B3LYP-D4/C-PCM with 12 explicit outer waters gives aqueous [Cu(OH)3(H2O)] (square planar, singlet) an average Cu–O distance to the hydroxo ligands of 1.822 Å, a ⟨r(Cu–OH2)⟩ of 1.908 Å, a mean number of solute–H···OH₂ hydrogen bonds to the outer waters of 3.5 and an average number of H-bonds accepted from outer-shell waters of 4.